clean GaN(10-10), Si atom (in H4Si2; bonded to 2 H and Si, and to N of the surface; one of 2 alike) of reacted Si2H6 (split into H4Si2 (on N) and 2 × H (on Ga)), θ = 1.01 nm⁻² | r²SCAN+rVV10 (remark: other products may be lower) | distance from Si to its nearest bonded H neighbour 1.48 Å | maximum Si–H bond length 1.55 Å | silicon–silicon bond length 2.39 Å | bond length between adsorbate Si and surface N 1.74 Å | z − z(top heavy atom of the adsorbate-free surface) 1.6 Å
bare cubic TaN(100), distorted, Si atom (bonded to 2 H and N, and to N of the surface) of intact adsorbed trisilylamine, coverage 0.65 per nm² | r²SCAN+rVV10 (remark: the thin slab distorts; the surface is metastable, as it has a lower form; at best metastable, as a reacted form is lower; a bond of the surface opens) | distance from Si to its nearest bonded H neighbour 1.49 Å | maximum Si–H bond length 1.51 Å | interatomic distance between bonded Si and N atoms 1.90 Å | bond length between adsorbate Si and surface N 1.81 Å | z − z(top heavy atom of the adsorbate-free surface) 1.8 Å